Relaxed structures from a DFT study of the As vacancy at the As core of the perfect 60° dislocation in GaAs (F-43m)

They can include metastable forms and reference structures, such as a clean host or a free molecule. Learned potentials proposed many of the starting structures, and made any amorphous part.

The defect in the dipole's cell (As287Ga288, net moment 1 μB), relaxed in r2SCAN:
575
Lattice="18.9511 -19.7375 -0.8986 22.6495 19.7375 0.508 0 0 16.0337" pbc="T T T"
As 24.825 -0.434 -0.21
As 23.019 -3.709 0.033
Ga 18.344 -2.885 0.021
Ga 25.325 -2.872 0.031
As 16.116 -3.77 0.093
As 20.64 -16.86 0.195
Ga 23.016 -16.025 0.19
As 23.185 -13.558 0.229
As 25.605 -10.274 0.236
Ga 20.928 -9.453 0.224
As 20.877 -6.993 0.172
As 27.961 -6.926 0.22
Ga 16.272 -6.206 0.227
Ga 23.183 -6.172 0.153
As 30.341 -3.438 0.198
Ga 16.123 -16.034 0.256
As 16.274 -13.579 0.316
Ga 25.547 -12.764 0.251
Ga 18.579 -12.741 0.257
As 18.623 -10.286 0.264
Ga 27.954 -9.448 0.285
Ga 30.302 -5.998 0.283
As 11.046 -0.717 0.338
Ga 14.067 -9.473 0.379
As 14.01 -7.05 0.385
Ga 11.633 -3.085 0.395
As 11.781 -10.274 0.504
Ga 32.88 -2.739 0.493
Ga 9.471 -6.391 0.596
As 7.157 -7.055 0.701
As 9.453 -4.016 0.699
As 40.429 -0.438 0.65
As 33.506 -0.316 0.731
Ga 35.918 0.448 0.684
Ga 5.152 -2.862 0.844
As 36.46 2.873 0.828
As 5.581 -0.431 1.003
Ga 1.201 0.442 1.031
Ga 32.137 3.977 1.003
Ga 34.441 7.056 0.953
Ga 7.942 0.303 1.067
As 8.747 2.708 1.115
As 29.901 3.116 1.143
As 32.129 6.367 1.053
Ga 29.81 10.278 1.148
Ga 27.558 7.076 1.234
As 27.519 9.495 1.246
As 11.297 5.93 1.292
As 13.648 9.41 1.294
Ga 22.967 10.276 1.348
Ga 25.328 13.586 1.326
Ga 11.293 3.336 1.364
Ga 25.441 3.743 1.416
As 18.388 6.131 1.424
As 25.31 6.188 1.353
Ga 13.625 6.873 1.362
Ga 20.697 6.971 1.414
As 20.661 9.433 1.379
Ga 15.99 10.249 1.36
As 16.059 12.744 1.358
As 23.024 12.732 1.371
Ga 18.42 13.548 1.395
As 25.491 16.036 1.397
As 16.22 2.799 1.508
As 23.207 2.858 1.516
Ga 18.528 3.666 1.524
As 18.621 16.015 1.451
Ga 20.997 16.861 1.453
As 14.354 -0.56 1.749
As 21.366 -0.444 1.778
As 28.276 -0.356 1.784
Ga 16.613 0.356 1.753
Ga 23.62 0.42 1.75
As 19.522 -3.719 2.049
Ga 21.797 -2.884 2.008
As 26.609 -3.658 2.079
Ga 14.937 -2.953 2.058
Ga 28.953 -2.771 2.131
Ga 30.27 0.91 2.068
As 17.199 -16.881 2.248
Ga 19.535 -16.022 2.21
Ga 22.037 -12.733 2.235
As 22.092 -10.267 2.23
Ga 24.422 -9.452 2.231
As 17.424 -7.014 2.234
As 24.391 -6.976 2.173
Ga 19.701 -6.172 2.168
Ga 26.719 -6.14 2.199
As 19.708 -13.564 2.255
Ga 15.181 -12.725 2.335
As 29.116 -10.331 2.308
Ga 17.485 -9.459 2.274
As 31.477 -6.897 2.317
As 15.199 -10.29 2.366
Ga 12.865 -6.256 2.409
As 12.748 -3.842 2.393
Ga 10.636 -9.499 2.534
Ga 33.853 -6.128 2.456
As 34.017 -3.64 2.504
As 10.611 -7.096 2.589
Ga 36.454 -2.863 2.562
Ga 6.095 -6.177 2.727
Ga 8.499 -2.986 2.706
As 36.973 -0.431 2.677
Ga 39.357 0.422 2.665
As 6.205 -3.747 2.805
As 9.255 -0.665 2.821
Ga 32.575 0.734 2.779
Ga 35.462 3.796 2.853
As 35.538 6.219 2.934
As 2.269 -0.415 3.035
As 33.172 3.092 2.975
Ga 4.649 0.438 3.064
As 5.193 2.867 3.093
Ga 7.637 3.627 3.117
Ga 30.995 7.129 3.082
As 30.966 9.533 3.134
Ga 28.759 3.913 3.165
As 7.749 6.115 3.162
As 28.718 6.322 3.222
Ga 10.133 6.874 3.251
As 24.119 9.462 3.343
Ga 12.485 10.305 3.271
Ga 26.402 10.32 3.268
As 26.445 12.756 3.309
As 12.537 2.378 3.417
As 26.597 2.919 3.427
As 14.825 6.003 3.38
As 21.882 6.16 3.419
Ga 17.158 6.902 3.413
Ga 24.161 7.013 3.361
As 17.156 9.397 3.37
Ga 19.489 10.239 3.382
As 19.563 12.711 3.394
Ga 21.895 13.556 3.385
As 22.097 16.017 3.447
Ga 24.434 16.888 3.424
As 19.764 2.852 3.543
Ga 14.874 3.46 3.474
Ga 22.037 3.704 3.505
Ga 20.163 0.407 3.74
Ga 27.044 0.502 3.736
As 17.907 -0.455 3.766
As 24.825 -0.431 3.798
Ga 12.928 -0.309 3.797
As 23.02 -3.707 4.041
Ga 18.33 -2.891 4.033
Ga 25.325 -2.869 4.039
As 16.09 -3.748 4.114
As 20.642 -16.858 4.207
Ga 23.02 -16.022 4.201
As 23.185 -13.556 4.24
As 25.605 -10.274 4.246
Ga 20.928 -9.451 4.233
As 20.876 -6.99 4.181
As 27.96 -6.925 4.227
Ga 16.271 -6.183 4.235
Ga 23.182 -6.171 4.162
As 30.339 -3.437 4.205
Ga 16.122 -16.032 4.265
As 16.274 -13.577 4.325
Ga 25.548 -12.764 4.261
Ga 18.579 -12.739 4.267
As 18.624 -10.283 4.273
Ga 27.953 -9.447 4.291
Ga 30.302 -5.997 4.289
Ga 11.795 -2.611 4.335
Ga 14.071 -9.471 4.384
As 14.016 -7.049 4.387
As 11.786 -10.275 4.507
Ga 32.879 -2.739 4.501
Ga 9.546 -6.187 4.605
As 7.231 -6.958 4.707
As 9.616 -3.753 4.678
As 40.43 -0.436 4.661
As 33.505 -0.315 4.739
Ga 35.916 0.448 4.692
Ga 5.212 -2.843 4.834
As 36.46 2.873 4.837
Ga 8.36 0.328 4.896
As 5.849 -0.444 4.994
Ga 1.202 0.442 5.043
Ga 32.137 3.977 5.01
Ga 34.443 7.055 4.959
As 8.828 2.766 5.128
As 32.131 6.367 5.06
As 29.901 3.117 5.15
Ga 27.575 7.109 5.243
Ga 29.849 10.354 5.157
Ga 11.346 3.433 5.296
As 11.314 5.984 5.278
Ga 13.646 6.897 5.348
As 13.656 9.425 5.293
As 27.554 9.537 5.254
Ga 25.345 13.597 5.328
Ga 25.449 3.758 5.424
As 18.399 6.145 5.429
As 25.325 6.207 5.36
Ga 20.706 6.981 5.416
As 20.668 9.442 5.385
Ga 15.997 10.258 5.362
Ga 22.975 10.285 5.353
As 23.037 12.742 5.376
As 16.063 12.75 5.363
Ga 18.423 13.552 5.401
As 25.534 16.049 5.399
As 16.25 2.814 5.509
As 23.215 2.868 5.524
Ga 18.549 3.683 5.518
As 18.624 16.018 5.458
Ga 21 16.863 5.462
As 14.543 -0.567 5.726
Ga 16.739 0.392 5.744
As 21.368 -0.436 5.79
As 28.274 -0.355 5.793
Ga 23.624 0.427 5.76
Ga 21.799 -2.878 6.015
As 19.525 -3.716 6.055
As 26.608 -3.656 6.087
Ga 28.953 -2.77 6.139
Ga 30.268 0.911 6.075
Ga 19.535 -16.019 6.218
Ga 22.037 -12.731 6.245
As 22.093 -10.266 6.239
Ga 24.423 -9.452 6.24
As 17.423 -7.009 6.24
As 24.391 -6.975 6.182
Ga 19.701 -6.17 6.179
Ga 26.719 -6.138 6.207
Ga 14.97 -2.952 6.156
As 17.199 -16.88 6.256
As 19.708 -13.561 6.264
Ga 15.18 -12.721 6.343
As 29.119 -10.329 6.314
Ga 17.484 -9.454 6.281
As 31.478 -6.895 6.323
As 12.743 -3.793 6.324
As 15.199 -10.287 6.374
Ga 12.87 -6.211 6.387
Ga 10.637 -9.478 6.521
Ga 33.855 -6.127 6.463
As 34.017 -3.639 6.511
As 10.617 -7.072 6.574
Ga 36.454 -2.862 6.569
Ga 6.096 -6.179 6.733
Ga 8.507 -3.04 6.742
As 36.972 -0.43 6.685
Ga 39.356 0.423 6.672
As 6.202 -3.749 6.82
Ga 32.573 0.736 6.786
Ga 35.461 3.798 6.86
As 35.538 6.221 6.94
As 9.136 -0.684 7.017
As 2.33 -0.416 7.011
Ga 4.742 0.424 7.008
As 33.171 3.092 6.982
As 5.213 2.864 7.093
Ga 7.651 3.617 7.131
Ga 30.997 7.137 7.083
As 30.969 9.542 7.138
Ga 28.76 3.917 7.171
As 7.758 6.109 7.168
As 28.72 6.326 7.229
Ga 10.138 6.877 7.258
As 24.121 9.466 7.348
Ga 12.489 10.307 7.276
Ga 26.403 10.323 7.272
As 26.445 12.758 7.315
As 12.68 2.706 7.361
As 26.598 2.921 7.435
As 14.881 6.119 7.383
As 21.883 6.165 7.425
Ga 17.206 6.965 7.421
Ga 24.162 7.017 7.367
As 17.181 9.442 7.377
Ga 19.51 10.265 7.389
As 19.577 12.731 7.401
Ga 21.909 13.568 7.39
As 22.115 16.026 7.449
Ga 24.457 16.894 7.417
Ga 14.995 3.634 7.469
Ga 22.039 3.709 7.512
Ga 13.219 0.252 7.565
As 19.766 2.858 7.55
Ga 27.045 0.504 7.745
As 17.928 -0.447 7.796
As 24.825 -0.429 7.809
Ga 20.179 0.415 7.766
As 23.02 -3.704 8.049
Ga 18.357 -2.882 8.048
Ga 25.326 -2.867 8.048
As 20.65 -16.86 8.207
Ga 23.029 -16.029 8.202
As 23.19 -13.561 8.244
Ga 20.927 -9.449 8.241
As 20.877 -6.989 8.19
As 27.961 -6.925 8.235
Ga 23.183 -6.169 8.17
As 16.13 -3.769 8.154
As 30.339 -3.438 8.213
Ga 16.12 -16.03 8.272
As 16.273 -13.575 8.332
Ga 25.553 -12.768 8.267
Ga 18.577 -12.736 8.274
As 18.623 -10.28 8.281
As 25.607 -10.276 8.252
Ga 27.955 -9.447 8.299
Ga 16.278 -6.203 8.255
Ga 30.303 -5.997 8.297
Ga 14.065 -9.457 8.385
As 14.008 -7.031 8.38
Ga 11.68 -3.035 8.388
As 11.175 -0.662 8.394
As 11.78 -10.264 8.503
Ga 32.879 -2.739 8.509
Ga 9.478 -6.342 8.613
As 7.168 -7.034 8.719
As 9.483 -3.96 8.717
As 40.45 -0.435 8.655
As 33.501 -0.315 8.746
Ga 35.912 0.449 8.698
As 36.458 2.873 8.843
Ga 5.199 -2.85 8.853
As 5.762 -0.438 9.043
Ga 1.235 0.438 9.022
Ga 8.193 0.359 9.018
Ga 32.136 3.981 9.017
Ga 34.441 7.064 8.961
As 8.839 2.767 9.146
As 32.129 6.371 9.064
As 29.901 3.117 9.157
Ga 29.817 10.296 9.166
Ga 11.373 3.457 9.316
As 11.32 6.003 9.291
Ga 27.561 7.085 9.251
As 13.66 9.443 9.305
As 27.525 9.505 9.263
Ga 25.344 13.596 9.336
Ga 25.443 3.749 9.433
As 18.407 6.154 9.439
As 25.313 6.194 9.369
Ga 13.655 6.922 9.362
Ga 20.712 6.986 9.426
As 20.673 9.447 9.393
Ga 16.004 10.271 9.372
Ga 22.978 10.287 9.361
As 23.037 12.743 9.384
As 16.067 12.76 9.372
Ga 18.428 13.558 9.408
As 25.525 16.047 9.408
As 16.259 2.837 9.518
As 23.209 2.863 9.533
Ga 18.559 3.69 9.532
As 18.629 16.023 9.464
Ga 21.008 16.866 9.462
As 14.465 -0.532 9.679
Ga 16.695 0.393 9.747
As 21.372 -0.438 9.81
As 28.274 -0.355 9.803
Ga 23.626 0.425 9.775
Ga 21.806 -2.88 10.03
As 19.532 -3.716 10.073
As 26.61 -3.657 10.096
Ga 14.944 -2.932 10.122
Ga 28.954 -2.77 10.148
Ga 30.268 0.912 10.086
Ga 19.535 -16.022 10.218
Ga 22.038 -12.732 10.247
As 22.094 -10.267 10.245
Ga 24.424 -9.451 10.246
As 24.392 -6.975 10.189
Ga 19.704 -6.171 10.19
Ga 26.721 -6.14 10.217
As 17.199 -16.88 10.259
As 19.708 -13.563 10.267
Ga 15.178 -12.719 10.349
As 29.12 -10.324 10.326
Ga 17.485 -9.46 10.294
As 17.427 -7.016 10.258
As 31.479 -6.891 10.334
As 15.195 -10.283 10.375
Ga 12.875 -6.265 10.415
As 12.756 -3.855 10.394
Ga 10.637 -9.51 10.537
Ga 33.856 -6.124 10.473
As 34.018 -3.637 10.519
As 10.613 -7.111 10.59
Ga 36.456 -2.861 10.574
Ga 6.078 -6.201 10.748
As 36.975 -0.429 10.686
Ga 39.359 0.423 10.665
As 6.169 -3.769 10.841
Ga 8.473 -3.083 10.768
Ga 32.574 0.736 10.795
Ga 35.461 3.799 10.866
As 35.536 6.223 10.943
As 2.288 -0.414 11.03
Ga 4.672 0.437 11.04
As 33.171 3.093 10.988
As 9.071 -0.715 11.073
As 5.208 2.866 11.104
Ga 7.655 3.624 11.145
Ga 30.994 7.123 11.094
As 30.963 9.524 11.148
Ga 28.757 3.909 11.18
As 7.759 6.114 11.18
As 28.715 6.316 11.238
Ga 10.139 6.884 11.272
Ga 12.489 10.314 11.289
Ga 26.394 10.311 11.284
As 26.429 12.746 11.327
As 12.67 2.707 11.377
As 26.594 2.916 11.444
As 14.878 6.121 11.394
As 21.88 6.161 11.436
Ga 17.205 6.965 11.429
Ga 24.158 7.01 11.378
As 17.18 9.443 11.386
As 24.112 9.459 11.359
Ga 19.509 10.264 11.397
As 19.575 12.73 11.409
Ga 21.905 13.566 11.398
Ga 24.443 16.891 11.426
Ga 14.991 3.636 11.477
Ga 22.037 3.704 11.524
As 22.105 16.024 11.457
Ga 13.164 0.25 11.565
As 19.763 2.857 11.564
As 17.896 -0.444 11.8
As 24.824 -0.432 11.822
Ga 20.158 0.412 11.773
Ga 27.043 0.5 11.756
As 16.103 -3.749 12.141
As 23.025 -3.708 12.06
Ga 18.341 -2.88 12.052
Ga 25.329 -2.87 12.058
As 20.64 -16.859 12.213
Ga 23.017 -16.018 12.207
Ga 20.928 -9.454 12.249
As 20.879 -6.993 12.199
As 27.962 -6.928 12.246
Ga 23.185 -6.172 12.18
As 30.341 -3.438 12.223
Ga 16.122 -16.032 12.279
As 16.272 -13.576 12.339
As 23.186 -13.553 12.25
Ga 25.549 -12.76 12.275
Ga 18.579 -12.744 12.282
As 18.625 -10.289 12.289
As 25.606 -10.272 12.261
Ga 27.956 -9.451 12.314
Ga 16.268 -6.192 12.259
Ga 30.303 -5.998 12.309
Ga 14.069 -9.479 12.4
As 14.013 -7.058 12.404
Ga 11.646 -3.035 12.417
As 11.128 -0.667 12.439
As 11.784 -10.284 12.517
Ga 32.881 -2.738 12.518
Ga 9.471 -6.371 12.623
As 7.158 -7.049 12.729
As 9.467 -3.989 12.733
As 40.42 -0.436 12.663
Ga 35.921 0.449 12.706
As 33.508 -0.314 12.754
Ga 5.166 -2.858 12.868
As 36.458 2.876 12.851
Ga 1.185 0.444 13.029
Ga 32.136 3.974 13.026
Ga 34.442 7.048 12.972
As 5.702 -0.44 13.059
Ga 8.127 0.336 13.052
As 32.129 6.363 13.075
As 8.814 2.745 13.16
As 29.901 3.112 13.165
Ga 29.811 10.282 13.175
Ga 11.346 3.439 13.334
As 11.312 5.99 13.304
Ga 27.557 7.076 13.26
As 13.656 9.436 13.316
As 27.519 9.496 13.273
Ga 25.329 13.588 13.348
Ga 25.439 3.743 13.444
As 18.398 6.147 13.449
As 25.308 6.188 13.379
Ga 13.648 6.913 13.375
Ga 20.705 6.979 13.436
As 20.665 9.441 13.403
Ga 16 10.265 13.383
Ga 22.97 10.28 13.371
As 23.025 12.736 13.394
As 16.064 12.756 13.382
Ga 18.425 13.554 13.417
As 25.501 16.039 13.419
As 16.242 2.829 13.529
As 23.204 2.859 13.545
Ga 18.546 3.682 13.543
As 18.623 16.02 13.473
Ga 20.998 16.862 13.471
As 14.415 -0.533 13.707
As 21.353 -0.442 13.818
As 28.277 -0.358 13.81
Ga 16.663 0.383 13.761
Ga 23.612 0.42 13.783
Ga 21.8 -2.882 14.034
As 19.527 -3.718 14.072
As 26.611 -3.659 14.105
Ga 14.937 -2.928 14.13
Ga 30.272 0.907 14.092
Ga 19.535 -16.024 14.231
As 24.392 -6.977 14.198
Ga 19.702 -6.174 14.195
Ga 26.72 -6.14 14.225
Ga 28.955 -2.772 14.157
As 17.198 -16.881 14.27
As 19.708 -13.566 14.279
Ga 22.037 -12.734 14.259
As 22.093 -10.269 14.255
As 29.118 -10.34 14.34
Ga 17.485 -9.463 14.298
Ga 24.423 -9.453 14.256
As 17.425 -7.018 14.256
As 31.477 -6.899 14.345
Ga 15.179 -12.725 14.361
As 15.197 -10.291 14.392
Ga 12.869 -6.274 14.426
As 12.753 -3.861 14.399
Ga 10.639 -9.524 14.546
Ga 33.854 -6.13 14.484
As 34.017 -3.641 14.529
As 10.612 -7.128 14.598
Ga 36.455 -2.863 14.586
As 36.974 -0.431 14.7
Ga 39.358 0.421 14.686
Ga 6.067 -6.212 14.757
As 6.143 -3.783 14.849
Ga 8.446 -3.113 14.777
Ga 32.577 0.735 14.803
Ga 35.462 3.797 14.878
As 2.234 -0.414 15.031
Ga 4.59 0.454 15.026
As 33.171 3.092 15
As 35.536 6.22 14.959
As 8.925 -0.728 15.116
As 5.184 2.871 15.106
Ga 7.629 3.628 15.148
Ga 30.993 7.117 15.103
Ga 28.758 3.905 15.188
As 7.748 6.115 15.184
As 28.715 6.312 15.246
As 30.963 9.518 15.156
Ga 10.135 6.857 15.293
Ga 12.485 10.301 15.303
Ga 26.387 10.303 15.293
As 26.419 12.738 15.337
As 12.642 2.697 15.412
As 14.865 6.106 15.407
As 21.872 6.153 15.446
Ga 17.194 6.953 15.44
Ga 24.152 7.003 15.388
As 17.173 9.432 15.397
As 24.106 9.452 15.368
Ga 19.502 10.256 15.408
As 19.568 12.723 15.42
Ga 21.898 13.56 15.41
Ga 24.426 16.887 15.438
As 26.596 2.914 15.452
Ga 14.973 3.62 15.495
Ga 22.026 3.697 15.534
As 22.092 16.019 15.468
Ga 13.173 0.265 15.65
As 19.749 2.849 15.575
As 17.864 -0.456 15.817
Ga 20.133 0.404 15.783
Ga 27.045 0.498 15.761
